Computed values

formula	space group	case	method	rigidity modulus [GPa]	Young's modulus of elasticity [GPa]
Ta2Fe3Ge	P6_3/mmc	-	r2SCAN meta-GGA	104	265
MgMo2O4	Fd-3m	-	r2SCAN+U+rVV10	41	113
Tm5Co2Ag	I4/mcm	-	r2SCAN meta-GGA	16	43
Al4SbAs3	P-43m	-	r2SCAN+rVV10	41	102
CaY2Te4	P2/m	-	r2SCAN meta-GGA	23	57
BaSF	C2/m	-	r2SCAN meta-GGA	23	60
CaRh	Cmcm	-	r2SCAN meta-GGA	25	68
Ti4Ta2C5	C2/m	-	r2SCAN meta-GGA	171	411
defect chalcopyrite MnGa2S4	-	-	r2SCAN meta-GGA	24	62
Nb2VC2	R-3m	-	r2SCAN meta-GGA	143	360
LiLaBi2	P4/nmm	-	r2SCAN meta-GGA	26	66
La2SbTe3	P4/nmm	-	r2SCAN+rVV10	30	76.8
Ti4GaN2	Cmcm	-	r2SCAN meta-GGA	121	300
Cr2Ir2C	R-3m	-	DFT (PBEsol)	204	511
CaNi2Ga3	Cmcm	-	r2SCAN meta-GGA	46	119
Zr2Se3S3	Pm	-	r2SCAN+rVV10	20	52
trirutile NiTa2O6	-	-	r2SCAN meta-GGA	95	247
Ba8V7O22	C2/m	-	r2SCAN+U	45	116
Rb2WO4	C2/m	-	r2SCAN meta-GGA	10	27
double perovskite Ba2NiMoO6	-	-	r2SCAN meta-GGA	76	194
Li2BaSe2	P-3m1	-	r2SCAN meta-GGA	24	58
BaCaGe	Pnma	-	r2SCAN meta-GGA	20	49
Ca2ZrTiGe2O10	P-1	-	r2SCAN meta-GGA	63	161
MnRu3	P6_3/mmc	NM calculation	r2SCAN meta-GGA	190	479